* an adatom of Sn on free-standing monolayer 2H-WS2: rev-vdW-DF2 (remark: not checked against measurements) binding energy of the free neutral atom to the sheet (positive if bound) 1.04 eV
* free-standing 2H-WSe₂ monolayer with an adsorbed Cr atom: rev-vdW-DF2 (remark: not checked against measurements) binding energy of the free neutral atom to the sheet (positive if bound) 0.90 eV
* Te atom at an interstitial site inside a suspended 2H-MoTe₂ monolayer: r2SCAN+rVV10 (remark: the same atoms are lower as another defect; not checked against measurements) binding energy of the free neutral atom to the sheet (positive if bound) -0.93 eV
* free-standing 2H-MoS₂ monolayer with an adsorbed Au atom: hybrid DFT (HSE06) (remark: not checked against measurements) binding energy of the free neutral atom to the sheet (positive if bound) 0.44 eV